* Fe<sub>2</sub>Pt<sub>7</sub> (P-31m), uniaxially strained by +1% along [0001]: MEAM (force field) total energy per atom referenced to zero strain 1.066 meV atom⁻¹, uniaxial stress σ (positive in tension) 2.354 GPa